* TaNbC₂ (P-6), 7.5 GPa: DFT (r2SCAN) density of states within about 0.4 eV of the Fermi level 0.452 states/eV per atom
* CsZnCrF6 (Imma): PBE+U net moment 0.33 μB per atom